DFT (PBE) run on La4N2Te3 (space group Pnnm) finished: lowest optical phonon frequency at Γ (imaginary shown as negative) = 29.45 cm-1
DFT-LDA run on InGa2Bi3 (space group P3m1) finished: DOS within ~0.2 eV of EF = 0.142 states/eV per atom
RPBE run on scheelite-type O4VY (remark: doubtful) finished: hole effective mass mh* harmonically averaged over directions = 2.193 mₑ
SevenNet-0 (machine-learned potential) run on Cu5In3 (space group P-6m2) finished: ΔEf = 0.07 eV per atom